Simulation summary

## (21-31) twin boundary in hcp Ru with Cu solute, solute replacing Ru at 3.5 Å from the GB plane, coverage of 1 atom per 0.93 nm²
r²SCAN results
remark: this method missed its lab check
segregation energy relative to a substitutional site in bulk Ru (negative = favorable segregation): -0.37 eV